We ran DFT (LDA) on Cu₄Co₃ (R-3m) and found that its DOS within ~0.4 eV of EF is 0.999 states/eV per atom, its spin polarisation near the Fermi level is -58.38 % and its maximum spin magnetic moment on a single atom is 1.499 μ_B.
We ran SG4 on Ba2MgAg3Sn4 (P-4m2) and found that its DOS within ~0.4 eV of EF is 0.431 states/eV per atom.